Computed values

With PBEsol, we obtain for wurtzite LiF [P63mc] a frequency of the lowest Γ-point optical mode (negative values denote imaginary frequencies) of 145.3 1/cm and an average high-frequency dielectric constant of 1.905. In experiments on LiF (cubic, Fm-3m), the electronic permittivity is 1.9. Calculations on Al4PAs2Sb [R3m, no. 160] (+1% uniaxial strain along [0001], other dimensions held) with r2SCAN yield a frequency of the lowest Γ-point optical mode (negative values denote imaginary frequencies) of 54.43 1/cm. With PET-OMat-S (machine-learned potential), we obtain for Bi2AuNiMn2 [R3m, no. 160] a frequency of the lowest Γ-point optical mode (negative values denote imaginary frequencies) of 46.24 1/cm. Calculations on 4H-SiC (+0.8% uniaxial strain along [1-100]) with PBEsol yield a frequency of the lowest Γ-point optical mode (negative values denote imaginary frequencies) of 187.4 1/cm. Calculations on β-Si3N4 [P63/m] with SevenNet-l3i5 (machine-learned potential) yield a frequency of the lowest Γ-point optical mode (negative values denote imaginary frequencies) of 161.9 1/cm. With rigid-ion Morse (force field), we obtain for SnSiO4 [Imm2, no. 44] a frequency of the lowest Γ-point optical mode (negative values denote imaginary frequencies) of 29.38 1/cm. Calculations on TiZrSr2O6 [Amm2, no. 38] with SevenNet-l3i5+D3(BJ) (machine-learned potential) yield a frequency of the lowest Γ-point optical mode (negative values denote imaginary frequencies) of 68.39 1/cm. With MACE-MPA-0 (machine-learned potential), we obtain for Ga2YN3 [P-3m1, no. 164] a frequency of the lowest Γ-point optical mode (negative values denote imaginary frequencies) of -148.0 1/cm.